DFT-PBEsol gives the band of the Si-O stretch of OH bonded to Si (mixed with the antisymmetric Si-O stretch of OH bonded to Si; bend of OH bonded to Si; the higher in wavenumber of 2 such; one mode per cell) on amorphous SiO2 surface carrying 4.1 × 10¹⁴ OH/cm² (cell area 1.5 nm²) (remark: not checked against measurements; one small patch, and a learned potential made the glass) an infrared intensity (per cell, field normal to the surface) of 0.0 km/mol.